First-principles data

* KLaBe4N4 (P4/nbm): r²SCAN+rVV10 net moment 0.00 μB/atom
* CsPt2Sn2 (P-3m1): r2SCAN meta-GGA net moment 0.00 μB/atom
* LiTlO2 (R-3m): r²SCAN+rVV10 net moment 0.00 μB/atom
* Sn2GeTe2Se (P3m1): r²SCAN+rVV10 net moment 0.00 μB/atom
* ThPt3B (P4mm): r2SCAN meta-GGA net moment 0.00 μB/atom
* Nb5Ge3 (I4/mcm): r2SCAN meta-GGA net moment 0.00 μB/atom
* SrBiO2I (Cmmm): r2SCAN meta-GGA net moment 0.00 μB/atom
* TaO(AsO4) (P4/n): r2SCAN meta-GGA net moment 0.00 μB/atom
* CeTaC2 (Pmmn): r2SCAN meta-GGA (remark: the magnetic order is undecided) net moment 0.17 μB/atom
* BaCa2(CO3)2F2 (Cmcm): r2SCAN meta-GGA net moment 0.00 μB/atom
* La2MgCu2 (P4/mbm): r2SCAN meta-GGA net moment 0.00 μB/atom
* MgBe2O3 (Cmc2_1): r2SCAN meta-GGA net moment 0.00 μB/atom